Simulation summary

| Crystal | Case | Functional | Result |
|---|---|---|---|
| gas-phase protolysis Ti(N(CH3)2)2Cl2 + N2H4 → Ti(N(CH3)2)2(NH2NH)Cl + HCl | - | ωB97X-D3(BJ) | internuclear separation of the reacting Ti–Cl bond in the first reactant 2.23 angstrom; BO_Mayer(Ti–Cl) of the reacting bond in reactant 1 1.03; q_Hirshfeld(Ti) in the first reactant 0.45 e; H–N bond length (reacting bond, second reactant) 1.02 angstrom; Mayer's bond order for the reacting hydrogen-nitrogen bond in the second-listed reactant 0.99 |
| gas-phase protonolysis TS for Ti(CH₃)Cl₃ + CH₃OH → Ti(CH₃O)(CH₃)Cl₂ + HCl | on the singlet potential energy surface | ωB97X-D3(BJ) | length of the Ti-Cl bond being cleaved 2.74 angstrom; Mayer bond order of the breaking Ti–Cl bond 0.43; length of the H-O bond being cleaved 1.33 angstrom; Mayer bond order of the breaking H–O bond 0.27; Ti-O distance (forming bond) 1.88 angstrom; MBO(Ti···O) for the bond being formed 0.73 |